DFT results

- Tl2FBr (space group R-3m, #166): GGA-PBEsol conduction-band effective mass 0.26 m_0
- Cd2BaO3 (space group Immm, #71): r2SCAN+rVV10 conduction-band effective mass 0.23 m_0
- GaPtNb (space group F-43m, #216): LDA conduction-band effective mass 0.10 m_0
- SrAs2Se2S2 (space group P1, #1): MS-PBEl conduction-band effective mass 0.40 m_0
- SrBeAsH (space group P3m1): PBEsol+D3(BJ) conduction-band effective mass 0.75 m_0
- MgCd4SSe4 (space group R3m): vdW-DF2 conduction-band effective mass 0.06 m_0
- BiBa2KO5 (space group Immm, #71): GGA-PBEsol conduction-band effective mass 0.72 m_0
- CdCa2P2 (space group P3m1, #156): LDA conduction-band effective mass 0.09 m_0
- Ga7P5As2 (space group R3m): LDA conduction-band effective mass 0.18 m_0
- ZnCuAgSiSe4 (space group I-4, #82): r²SCAN conduction-band effective mass 0.13 m_0
- Be2CdZnSe2S2 (space group C2): r²SCAN conduction-band effective mass 0.23 m_0
- RbK2ScBr6 (space group R3): HSE (remark: doubtful) conduction-band effective mass 4.91 m_0
- ScMgRbCl6 (space group P312, #149): r2SCAN+rVV10 (remark: doubtful) conduction-band effective mass 4.97 m_0
- LuYF2Cl4 (space group C2, #5): rev-vdW-DF2 (remark: doubtful) conduction-band effective mass 1.76 m_0
- AlGa5P2As4 (space group R3, #146): r²SCAN conduction-band effective mass 0.14 m_0
- Al3P2As (space group C222, #21): MN12-L conduction-band effective mass 0.32 m_0
- Ir4Bi4TeSe3 (space group R3): HISS conduction-band effective mass 0.51 m_0
- ordered Mg0.5Hg0.5Se0.25S0.75 (space group Pm, #6): GGA-PBEsol conduction-band effective mass 0.13 m_0
- Mg2ZnCd2O5 (space group Imm2): r2SCAN+D3(BJ)-ATM conduction-band effective mass 0.24 m_0
- Tl2SnMg2Te4 (space group C2/m): optB88-vdW conduction-band effective mass 0.19 m_0
- ZnPb3STeSe2 (space group Amm2, #38): r²SCAN conduction-band effective mass 0.31 m_0
- ordered MgTe0.25S0.75 (space group Cm, #8): r²SCAN conduction-band effective mass 0.28 m_0
- Sn2Ge2STe3 (space group Pm): r²SCAN conduction-band effective mass 0.20 m_0
- Y2C3N6 (space group C2/m): vdW-DF-C09 conduction-band effective mass 0.75 m_0
- NbCuAuAgTe4 (space group P222, #16): r²SCAN conduction-band effective mass 0.88 m_0
- YAsO3 (space group R3m, #160): r²SCAN conduction-band effective mass 0.89 m_0
- Lu3GaC2F4 (space group Cm): r²SCAN conduction-band effective mass 1.02 m_0
- MgZn4HgSe4Te2 (space group Cm): r²SCAN conduction-band effective mass 0.12 m_0
- BAl3P2As2 (space group Pmm2, #25): SCAN+rVV10 conduction-band effective mass 0.36 m_0
- Na2AgCl3 (space group Immm): rMGGAC conduction-band effective mass 0.43 m_0
- Co3Ag3SeS5 (space group Cm, #8): r2SCAN+rVV10 conduction-band effective mass 0.41 m_0
- Al3NP2 (space group P63mc, #186): rMGGAC conduction-band effective mass 0.24 m_0